First-principles data

gas-phase formation of TiClF3 and HF from TiF4 and HCl by protonolysis by CCSD(T)//ωB97X-D3(BJ) (remark: the same calculation in ωB97M-V missed its lab check on activation energies; its basis overbinds saddles with such heavy atoms, so the barrier is probably too low) -> activation enthalpy at 298 K (from separated reactants, singlet path) 47.9 kJ/mol
gas-phase protolysis MoH2Cp2 + HI → MoH2CpI + CpH by transition-state theory with Eckart tunneling on ωB97M-V//ωB97X-D3(BJ) (remark: this method missed its lab check on rates) -> log10 of the rate constant in cm³ molecule⁻¹ s⁻¹ (100 °C, high-pressure limit) -27.1, log10 of the rate constant in cm³ molecule⁻¹ s⁻¹ (200 °C, high-pressure limit) -24.2, log10 of the rate constant in cm³ molecule⁻¹ s⁻¹ (300 °C, high-pressure limit) -22.3, log10 of the rate constant in cm³ molecule⁻¹ s⁻¹ (400 °C, high-pressure limit) -21.0
cristobalite-like GeSe2 in I-42d, No. 122, interstitial P atom (P_i) by HSE06 hybrid DFT (remark: a lower state may be missing; this method missed its lab check on levels) -> emission width at 300 K (electron capture at charge 0) 0.45 eV
pristine Ru(0001), reaction Ru(tmm)(CO)3 → Ru(tmm)(CO)2* + CO* (Ru(tmm)(CO)3 = tricarbonyl(trimethylenemethane)ruthenium) at a full inhibitor layer of 2,2,6,6-tetramethyl-3,5-heptanedione (enol) (bound by Hthd → C11H19O2* + ½ H2; 1.9 per nm²), less one molecule per cell,, in-plane cell area 1.57 nm² by r²SCAN+rVV10 (remark: not checked against measurements; the inhibitors move aside, over an unknown barrier) -> transition-state energy (relative to the separated reactants) -4.00 eV, shift of the transition-state energy by the inhibitor (inhibited less uninhibited surface, each at its best site) -0.06 eV, reaction energy (from the separated reactants to the adsorbed products) -4.27 eV